DFT results

Within r2SCAN meta-GGA, CaCO3 (space group Pnma) (+1.6% biaxial strain in the (001) plane) is found to have a longest distance from O to its first shell of neighbours of 1.297 Å and a strain normal to the (001) plane of -2.523 %.
MgZn7O8 (space group Pm) (-1.5% uniaxial strain along [001]) was studied in DFT (PBE), where its longest distance from O to its first shell of neighbours equals 2.010 Å and its mean transverse strain equals 0.520 %.
Within DFT (PBE), GeSiO4 (space group Cmmm) (+2% uniaxial strain along [100]) is found to have a longest distance from O to its first shell of neighbours of 1.967 Å and a mean transverse strain of -0.207 %.
Li4InVO6 (space group Cm) (+1% biaxial strain in the (001) plane) was studied in DFT (PBEsol), where its longest distance from O to its first shell of neighbours equals 1.967 Å and its strain normal to the (001) plane equals -1.288 %.
cotunnite HfO2 (at 3 GPa) was studied in DFT (PBE), where its longest distance from O to its first shell of neighbours equals 2.271 Å and its change in volume equals -1.282 %.
HfTiO4 (space group Pmmn) was studied in DFT (PBEsol), where its longest distance from O to its first shell of neighbours equals 2.007 Å.
LiNbO3-type ZnGeO3 (space group R3c) (+2% biaxial strain in the (10-10) plane) was studied in DFT (PBE) (remark: doubtful), where its longest distance from O to its first shell of neighbours equals 2.047 Å.
Within DFT (PBE), Mg3Zn5O8 (space group Imm2) (+1.5% biaxial strain in the (010) plane) is found to have a longest distance from O to its first shell of neighbours of 2.068 Å and a strain normal to the (010) plane of -1.477 %.
Within DFT (PBE), Sn3SiO8 (space group Cmmm) (+2% uniaxial strain along [001]) is found to have a longest distance from O to its first shell of neighbours of 2.084 Å and a mean transverse strain of -0.685 %.
monoclinic BaBiO3 (space group C2/m) (+2% biaxial strain in the (100) plane) was studied in DFT (PBE), where its longest distance from O to its first shell of neighbours equals 2.364 Å and its strain normal to the (100) plane equals -1.277 %.
ScTaO4 (space group Cmmm) (-2.4% biaxial strain in the (001) plane) was studied in DFT (PBE), where its longest distance from O to its first shell of neighbours equals 2.120 Å and its strain normal to the (001) plane equals 1.494 %.
Ag2PdP2O7 (space group C2/c) (+1% biaxial strain in the (010) plane) was studied in DFT (PBE), where its longest distance from O to its first shell of neighbours equals 1.626 Å and its strain normal to the (010) plane equals -1.579 %.
Within DFT (PBEsol), Ba2TiSnO6 (space group Amm2) (+1.6% uniaxial strain along [001]) is found to have a longest distance from O to its first shell of neighbours of 2.078 Å and a mean transverse strain of -0.279 %.
Within DFT (PBEsol), AuCr2GaO4 (space group C2/m) (-1% biaxial strain in the (001) plane) (remark: not the ground state) is found to have a longest distance from O to its first shell of neighbours of 2.103 Å and a strain normal to the (001) plane of 0.937 %.
SrMnCO2 (space group Pmmm) (+1% uniaxial strain along [100]) was studied in DFT (PBEsol), where its longest distance from O to its first shell of neighbours equals 1.972 Å and its mean transverse strain equals -0.206 %.
Within r2SCAN meta-GGA, MgZnCd2O4 (space group Cmc21) (-1.2% biaxial strain in the (010) plane) is found to have a longest distance from O to its first shell of neighbours of 2.236 Å and a strain normal to the (010) plane of 1.480 %.